When non-crystalline Ge0.17Sb0.48Te0.35 is calculated with r2SCAN+rVV10 (remark: a learned potential made the glass; this method failed its lab check; its conductivities tend to be low), the k_AF (T = 300 K) is 0.158 W m-1 K-1 and the thermal diffusivity coefficient at 300 K is 0.127 mm²/s.